Calculated properties

Task: estimate the PBEsol + Boltzmann transport with a constant mean free path result for Pd₄Ca₄Si₃ in No. 15 (r2SCAN-relaxed structure, b < c < a) (remark: not checked against measurements).
Answer: orbital MR (B ⊥ I, Bλ = 100 T nm, three-axis average) 5.4 %, orbital MR (B ⊥ I, Bλ = 1000 T nm, three-axis average) 120 %, orbital Δρ∥/ρ0 averaged over three axes at Bℓ = 100 T·nm 3.1 % and orbital Δρ∥/ρ0 averaged over three axes at Bℓ = 1000 T·nm 49 %

Q: What does r2SCAN + SOC + Boltzmann transport with a constant mean free path give for Al₃Pt₂ in No. 164 (r²SCAN geometry) (remark: not checked against measurements)?
A: The orbital MR (B ⊥ I, Bλ = 100 T nm, three-axis average) is 0.35 %, the orbital MR (B ⊥ I, Bλ = 1000 T nm, three-axis average) is 14 %, the orbital Δρ∥/ρ0 averaged over three axes at Bℓ = 100 T·nm is 0.12 % and the orbital Δρ∥/ρ0 averaged over three axes at Bℓ = 1000 T·nm is 3.7 %.

Q: What does r2SCAN + SOC + Boltzmann transport with a constant mean free path give for A15 IrV₃ (r²SCAN geometry) (remark: not checked against measurements)?
A: The orbital MR (B ⊥ I, Bλ = 100 T nm, three-axis average) is 1.1 %, the orbital MR (B ⊥ I, Bλ = 1000 T nm, three-axis average) is 42 %, the orbital Δρ∥/ρ0 averaged over three axes at Bℓ = 100 T·nm is 0.15 % and the orbital Δρ∥/ρ0 averaged over three axes at Bℓ = 1000 T·nm is 3.3 %.

Q: What does LAK + Boltzmann transport with a constant mean free path give for NiAs-type SnIr (r²SCAN geometry) (remark: not checked against measurements)?
A: The orbital MR (B ⊥ I, Bλ = 100 T nm, three-axis average) is 1.0 %, the orbital MR (B ⊥ I, Bλ = 1000 T nm, three-axis average) is 26 %, the orbital Δρ∥/ρ0 averaged over three axes at Bℓ = 100 T·nm is 0.43 % and the orbital Δρ∥/ρ0 averaged over three axes at Bℓ = 1000 T·nm is 9.7 %.